Q: What does r2SCAN meta-GGA give for Mg2C (space group Fm-3m)?
A: The VB1–VB2 splitting is 0.00 eV.

Q: What does r2SCAN+rVV10 give for TlPbI2Cl (space group Cmcm)?
A: The VB1–VB2 splitting is 0.09 eV.

Task: estimate the r2SCAN+rVV10 result for C2H6Cd (space group #14).
Answer: VB1–VB2 splitting 0.00 eV

Q: What does r2SCAN+rVV10 give for PbCd3Cl8 (space group #166)?
A: The VB1–VB2 splitting is 0.69 eV.

Task: estimate the r2SCAN meta-GGA result for lanthanum borate (space group #2).
Answer: VB1–VB2 splitting 0.02 eV

Q: What does r2SCAN+rVV10 give for K2CuAsCl6 (space group #5)?
A: The VB1–VB2 splitting is 0.53 eV.

Q: What does r2SCAN meta-GGA give for Zn2GeSiN4 (space group #82)?
A: The VB1–VB2 splitting is 0.10 eV.

Task: estimate the r2SCAN meta-GGA result for thallium metaphosphate (space group #14).
Answer: VB1–VB2 splitting 0.00 eV

Q: What does r2SCAN meta-GGA give for NaCuCdS2 (space group #156)?
A: The VB1–VB2 splitting is 0.00 eV.

Q: What does r2SCAN meta-GGA give for Na2CeP2 (space group #164)?
A: The VB1–VB2 splitting is 0.00 eV.

Task: estimate the r2SCAN+rVV10 result for GeAs2Te4 (space group Pnma).
Answer: VB1–VB2 splitting 0.02 eV

Task: estimate the r2SCAN+rVV10 result for C12H8O4 (space group #15).
Answer: VB1–VB2 splitting 0.43 eV

Task: estimate the r2SCAN meta-GGA result for cubic potassium perchlorate.
Answer: VB1–VB2 splitting 0.00 eV

Q: What does r2SCAN meta-GGA give for Ca3P2F (space group #15)?
A: The VB1–VB2 splitting is 0.00 eV.

Task: estimate the r2SCAN meta-GGA result for Sn3W(PO4)6 (space group #146).
Answer: VB1–VB2 splitting 0.00 eV

Task: estimate the r2SCAN+rVV10 result for RbLi2TaSe4 (space group Ama2).
Answer: VB1–VB2 splitting 0.49 eV

Q: What does r2SCAN+rVV10 give for PrH2I (space group #166)?
A: The VB1–VB2 splitting is 0.96 eV.

Q: What does r2SCAN+rVV10 give for Sr2InSbSe5 (space group Cmc21)?
A: The VB1–VB2 splitting is 0.49 eV.

Task: estimate the r2SCAN+rVV10 result for Rb2AgBrCl6 (space group #139).
Answer: VB1–VB2 splitting 1.21 eV

Q: What does r2SCAN meta-GGA give for Pb5V3O12Cl (space group #176)?
A: The VB1–VB2 splitting is 0.00 eV.

Q: What does r2SCAN+rVV10 give for stannite Ag2CdSnS4?
A: The VB1–VB2 splitting is 0.00 eV.

Task: estimate the r2SCAN meta-GGA result for LiTlTiF6 (space group #149).
Answer: VB1–VB2 splitting 1.74 eV

Task: estimate the r2SCAN+rVV10 result for BaAu2GeTe2Se2 (space group #5).
Answer: VB1–VB2 splitting 0.84 eV

Task: estimate the r2SCAN meta-GGA result for Li3Mg2TaO6 (space group #12).
Answer: VB1–VB2 splitting 0.02 eV